Calculated properties

Task: estimate the r2SCAN result for P substituting for Sc at the Σ3 (112)[1-10] symmetric tilt grain boundary in L1_2 Al3Sc (Sc substitutional site, 2.1 Å off the boundary plane, 1 solute/1.64 nm²) (remark: not checked against measurements; the solute relaxes over 1 Å off that site).
Answer: ΔE_seg from a substitutional site in bulk Al3Sc (negative = attractive) -0.50 eV